Simulation summary

InSiTe<sub>3</sub> (P-31m, #162), 2D form, 1-layer; PBEsol+D3; ionization potential 5.24 eV
Ba<sub>2</sub>Zn (I4/mmm, #139), (1 1 0) facet, slab thickness = 8.6 Å; DFT (r2SCAN); density of states within about 0.2 eV of the Fermi energy 1.036 states/eV per atom
ScNi<sub>2</sub>Pt<sub>2</sub>Au (Imm2, #44); DFT (LDA) (remark: doubtful: it includes the strain energy of another functional's geometry); ΔH<sub>mix</sub> relative to ScNi<sub>4</sub>Au (F-43m) and ScPt<sub>4</sub>Au (F-43m) -64.70 meV per atom
RuRhZnSn (F-43m, #216), (1 1 0) facet, slab thickness = 4.4 Å; DFT-PBEsol; vacuum work function 4.76 eV
LaYRhCu, (110) thin film, about 10 Å thick, with scandium in place of the outermost lanthanum; HISS; vacuum work function 3.08 eV
MgTi<sub>2</sub>O<sub>4</sub> (I4<sub>1</sub>/amd, #141), Cd at the Ti position (Cd<sub>Ti</sub>), 1 in every 8 substituted; DFT-PBEsol (remark: doubtful); energy of substitution 3.85 eV
Mo3Se4 (R-3), Cu substituting for Mo, 1 in 12; DFT (r2SCAN); calculated occupied-unoccupied gap 0.000 eV
Zr<sub>3</sub>Au<sub>2</sub>Zn<sub>4</sub>, (001) thin film, thickness ≈ 14 Å, indexed as {10-11} in the underlying hexagonal cell; DFT (r2SCAN); vacuum work function 4.22 eV